Calculated properties

Ta72Al18N10 in the amorphous state, melt-quenched by PBEsol (remark: a learned potential made the glass) -> volumetric mass density 13.9 g/cc
hexagonal La2O3, aluminum–hydrogen complex (Al_La–H_i), charge 0, spin 1/2, about C1 symmetry, nucleus: La with 7 O at 2.41 to 2.99 Å, 3.8 Å from the atom with the most spin by DD-PBE0 on HSE06 geometries (remark: this charge is never the stable one; the cell is far too small for this state; the isotropic part lacks core polarization) -> isotropic hyperfine constant a_iso of ¹³⁹La 29.5 MHz, anisotropic HF constant b of ¹³⁹La (defined by A∥ = a + 2b) 10.2 MHz
Si-Si bond oxidation of SiF3-Si(SiH3)(GeH3)2 (SiGe cluster model) by peracetic acid in aqueous solution, 3 further explicit waters, etchant at 1 mol/L, multistep oxidation by ωB97M-V/SMD//B3LYP-D4 (remark: this method missed its lab check) -> ΔGRC relative to isolated reactants (T = 25 °C) 22.4 kJ/mol, ΔG at 25 °C from the separated reactants to the first transition state (Si–O bond formation with hydrogen transfer) 35.9 kJ/mol, Gibbs free energy of the intermediate (adduct) relative to the separated reactants at 25 °C 26.6 kJ/mol, G_rel of TS2 (Si–O formation + Si–Si scission + O–O scission + H transfer, 25 °C, zero at isolated reactants) 41.5 kJ/mol, ΔG of the product complex vs. separated reactants (25 °C) -496.3 kJ/mol
Rh growth on Rh(100) by thermal ALD with alternating Rh(cod)(acac) and H2 exposures, doses: 10 Pa for 2 s then 100 Pa for 10 s, with 5 s purges, acac: acetylacetonate, cod: 1,5-cyclooctadiene by a mean-field microkinetic model on r2SCAN+rVV10//rev-vdW-DF2 (worse than guessing on published processes) (remark: this model missed its lab check; the model has no sink for the precursor's carbon, so any that stays limits growth; no sign that the precursor is stable) -> high-temperature end of the ALD window for a scan from 50 to 400 °C 400 °C
AlH3(N(CH3)3) adsorbed on Al/Ir-terminated IrAl(110) precovered with 6.8 Cl per nm², 1.02 nm² cell by r2SCAN+rVV10//rev-vdW-DF2 (remark: the same calculation in rev-vdW-DF2 missed its lab check on clean surfaces; it may split as it lands) -> E_ads (negative if bound) -3.69 eV, ΔΔE_ads vs. clean surface (positive = weaker binding) 0.54 eV
argutite (GeO2), technetium-on-germanium substitution (TcGe), charge 0, spin 3/2, about D2h symmetry, nucleus: Tc with 6 O at 1.97 to 1.98 Å, part of the defect and with the most spin by HSE06 (remark: transition-metal guests' couplings missed their lab check; the orbital term is left out, and may be large) -> ⁹⁹Tc Fermi-contact hyperfine constant -326 MHz, ⁹⁹Tc dipolar hyperfine constant b (A∥ = a + 2b) -5.63 MHz
InAlP2 [P-4m2], Rh on In's site, with the pure elements as reservoirs by r2SCAN with HSE06 band edges (remark: not checked against measurements) -> E_form (EF at midgap) 1.68 eV, equilibrium charge state for a mid-gap Fermi level 0.00 e
CH3CH2CH2N(CH3)CH3 adsorbed on the Al/Cu-terminated (101) surface of θ-CuAl2 by optB88-vdW//rev-vdW-DF2 (remark: the same calculation in rev-vdW-DF2 missed its lab check) -> E_ads (negative if bound) -1.26 eV, formation energy referenced to gas-phase CH4, NH3 and H2 2.56 eV
gaseous TiCl3(OH), name: trichloro(hydroxo)titanium by binary-encounter-Bethe (BEB) theory on G0W0 levels//ωB97X-D3(BJ) (remark: not checked against measurements) -> electron-impact ionization rate constant (Maxwellian EEDF, Te = 2 eV) 2.3e-16 m³/s, electron-impact ionization rate constant (Maxwellian EEDF, Te = 3 eV) 2.5e-15 m³/s, electron-impact ionization rate constant (Maxwellian EEDF, Te = 5 eV) 1.9e-14 m³/s, electron-impact ionization rate constant (Maxwellian EEDF, Te = 10 eV) 1e-13 m³/s
an O vacancy near the interface of amorphous Al2O3 on amorphous SiO2, 5.2 Å into the amorphous Al2O3 from interface 1, total charge 0, reaction: among the atoms of the O vacancy + H2, a step that breaks Al-O, Al-H, Al-H, Al-O, Al-H and Al-O and forms Al-O, Al-O, Al-O and Al-H by r2SCAN (remark: one path at one site in one model; a more direct path may be much lower; more than one step, with one saddle converged; the products have a lower arrangement; the end differs between HSE06 and r2SCAN; only H's modes are counted, with one too many at the saddle; not checked against measurements) -> ZPE(TS) − ZPE(initial state), H isotope -0.055 eV, ΔZPE of the forward barrier for D -0.039 eV, ZPVE correction to the reverse reaction barrier with H -0.003 eV, zero-point vibrational energy correction to the reverse activation barrier, deuterium isotope -0.002 eV, zero-point energy contribution to ΔE of reaction, with hydrogen -0.052 eV, difference in zero-point energy between products and reactants, with deuterium -0.037 eV
the reaction Al(Me-amd)Cl2* → AlCl2* + Me-amd* on Al-terminated NiAl(100), Me-amd: N,N'-dimethylacetamidinate by RPBE//rev-vdW-DF2 (remark: this method puts whole depositions too far uphill) -> reaction energy with each species adsorbed separately 0.10 eV
monoclinic ZrO2 [P21/c], gallium–silicon complex (GaZr–SiZr), charge 0, spin 1/2, about C1 symmetry, nucleus: Ga with 6 O at 1.92 to 2.10 Å, part of the defect, 4.93 Å from the atom with the most spin by DD-PBE0 on HSE06 geometries (remark: a lower, rearranged state exists; the isotropic part lacks core polarization) -> A_iso(⁶⁹Ga) 0.41 MHz, Ga-69 dipolar hyperfine constant A_dip (A∥ = A_iso + 2A_dip) 0.25 MHz